First-principles data

Within r2SCAN, InGaZnO₄ (R3m, #160) (cation-ordered R3m structure) (remark: on a k-mesh that may miss the band edges) is found to have a calculated bandgap of 1.74 eV. Experimentally, InGaZnO4 (R-3m) has a band gap of 3.5 eV (single crystal).
Sb₂Te₃ (R3̄m, #166) (tetradymite structure, stretched along [21̄1̄0] under uniaxial stress) was studied in r²SCAN+rVV10 (remark: on a k-mesh that may miss the band edges; past the first instability in r2SCAN+rVV10), where its calculated bandgap under a tensile strain of 7.5% equals 0.00 eV, its calculated bandgap under a tensile strain of 10% equals 0.00 eV, its calculated bandgap under a tensile strain of 12.5% equals 0.00 eV, its calculated bandgap under a tensile strain of 13.8% equals 0.00 eV, its calculated bandgap under a tensile strain of 15% equals 0.00 eV and its calculated bandgap under a tensile strain of 17.5% equals 0.00 eV.